HSE06 gives Na6AlF12 in R-3, rhombohedral a calculated lowest direct bandgap of 2.96 eV.

HSE06 predicts that Tl2MgU2Se6 in C2/m, monoclinic has a calculated lowest direct bandgap of 2.03 eV.

HSE06 gives rhombohedral potassium niobate in R3m, rhombohedral a calculated lowest direct bandgap of 4.63 eV and a bandgap calculated with spin–orbit coupling (SOC) of 3.65 eV.

HSE06 gives YbZnF4 in P21/c a calculated lowest direct bandgap of 0.28 eV.

HSE06 predicts that Tl2Te3O7 in P-1, triclinic has a calculated lowest direct bandgap of 3.77 eV, a bandgap calculated with spin–orbit coupling (SOC) of 3.57 eV and a calculated min. direct gap (incl. SOC) of 3.68 eV.

HSE06 predicts that C10H22MgN4O16P4 in P-1, triclinic has a calculated lowest direct bandgap of 5.82 eV and a bandgap calculated with spin–orbit coupling (SOC) of 5.77 eV.

HSE06 gives K4AsH in C2/c, monoclinic a calculated lowest direct bandgap of 1.20 eV and a bandgap calculated with spin–orbit coupling (SOC) of 1.10 eV.

HSE06 predicts that Na2SrCl4 in Cmcm, orthorhombic has a calculated lowest direct bandgap of 6.48 eV and a bandgap calculated with spin–orbit coupling (SOC) of 6.47 eV.

HSE06 gives CaCrP4O12 in C2/c, monoclinic a calculated lowest direct bandgap of 4.03 eV.

r2SCAN gives Sn4OF6 in P2_12_12_1, orthorhombic a calculated lowest direct bandgap of 3.83 eV and a bandgap calculated with spin–orbit coupling (SOC) of 3.38 eV.

HSE06 gives CaCrTeO6 in P-31c a calculated lowest direct bandgap of 2.87 eV and a bandgap calculated with spin–orbit coupling (SOC) of 2.82 eV.

r²SCAN+rVV10 gives ErYCl3 in C2/m (remark: 4f levels left out) a calculated lowest direct bandgap of 1.02 eV.

HSE06 predicts that diamminenickel(II) chloride (Ni(NH3)2Cl2) in C2/m, monoclinic has a calculated lowest direct bandgap of 4.38 eV.

GW (G₀W₀@r²SCAN) predicts that β-sodium hydrogen sulfate has a calculated lowest direct bandgap of 9.82 eV, a QP renormalization factor Z_VBM of 0.82 and a quasi-particle pole strength at the conduction band bottom of 0.88.

r²SCAN+rVV10 predicts that C17H16BrClN2Pt in P-1, triclinic has a calculated lowest direct bandgap of 2.86 eV and a bandgap calculated with spin–orbit coupling (SOC) of 2.61 eV.

r²SCAN+rVV10 gives BaCuScTeSe2 in Cmcm a calculated lowest direct bandgap of 0.73 eV and a bandgap calculated with spin–orbit coupling (SOC) of 0.48 eV.

HSE06 gives C7H16AgN3O4 in P-1, triclinic a calculated lowest direct bandgap of 5.24 eV and a bandgap calculated with spin–orbit coupling (SOC) of 5.23 eV.

HSE06 predicts that CuCr(PO4)2 in P2_1/m, monoclinic has a calculated lowest direct bandgap of 0.65 eV.

HSE06 predicts that C4H10N10O8P2Zn3 in C2/c, monoclinic has a calculated lowest direct bandgap of 5.53 eV and a bandgap calculated with spin–orbit coupling (SOC) of 5.53 eV.

r²SCAN+U predicts that GaTiF6 in P-1, triclinic has a calculated lowest direct bandgap of 1.99 eV.

HSE06 gives breathing pyrochlore CuInCr4S8 a calculated lowest direct bandgap of 1.84 eV.

HSE06 gives RaTe2O6 in Cmcm, orthorhombic a calculated lowest direct bandgap of 3.96 eV, a bandgap calculated with spin–orbit coupling (SOC) of 3.31 eV and a calculated min. direct gap (incl. SOC) of 3.96 eV.

HSE06 predicts that ordered Rb0.5Li0.5CeS2 in Cmcm, orthorhombic has a calculated lowest direct bandgap of 2.63 eV.

HSE06 predicts that K2ThSnTe4 in P2/m, monoclinic has a calculated lowest direct bandgap of 1.50 eV, a bandgap calculated with spin–orbit coupling (SOC) of 1.27 eV and a calculated min. direct gap (incl. SOC) of 1.44 eV.